First-principles data

Q: What does r2SCAN on HSE06 geometries give for Ca on Al's site next to F on O's site in α-Al2O3 (R-3c) (charge -1, spin 1/2, about C1 symmetry, nucleus: Al with 5 O at 1.81 to 2.04 Å, 2.72 Å from the atom with the most spin) (remark: this charge is never the stable one; the isotropic part lacks core polarization)?
A: The a_iso(²⁷Al) is 134 MHz and the ²⁷Al anisotropic hyperfine constant b (A∥ = a + 2b) is 8.29 MHz.

Q: What does PBEsol on HSE06 geometries give for Au replacing Al (Au_Al) in w-AlN (charge +2, spin 1, about C3v symmetry, nucleus: Al with 4 N at 1.86 to 1.92 Å, 1.92 Å from the atom with the most spin, mean of 3 alike) (remark: the isotropic part lacks core polarization)?
A: The a_iso(²⁷Al) is -4.81 MHz and the ²⁷Al anisotropic hyperfine constant b (A∥ = a + 2b) is 0.22 MHz.